interstitial H in a stack of monoclinic HfO2(010) between TiN(001) electrodes with 7.5 more O per nm², 3.9 Å inside the electrode from interface 2, 9.4×10¹³ per cm² / DFT-HSE06 (remark: one site in one model; only metastable here; not checked against measurements) / formation energy at the electrode's Fermi level (against H2 molecules): 2.05 eV